We ran GGA-PBE on SrPbTi2O6 [P4/mmm, No. 123] (+2.25% (001) biaxial strain) (remark: doubtful) and found that its hole mass (harmonic mean over directions) is 1.696 m_e. We ran GGA-PBEsol on Sc3BSn [Pm-3m, No. 221] (uniaxially strained by +2% along [111], zero transverse strain) and found that its energy relative to the unstrained cell is 3.836 meV/atom and its uniaxial stress, positive in tension is 3.274 GPa.